Computed values

| crystal | system | method | remark | Bader charge on the attacked W atom [e] | partial charge (Bader) on the leaving O [e] | Bader charge q of the S from the incoming molecule [e] | Bader charge q(H) of the transferred atom [e] |
|---|---|---|---|---|---|---|---|
| glassy WO3 | reaction W-O + H2S → W-SH + H-O of one molecule with one W-O bond, initial state with the molecule next to one 1.94 Å bond chosen for a low-lying TS, where the attacked W has 5 O neighbors and the leaving O has 2 W, at 105° to that bond | r²SCAN+rVV10 | a learned potential made the glass; other bonds change too; its cells are open ones, with large voids | 2.99 | -1.06 | 0.02 | 0.04 |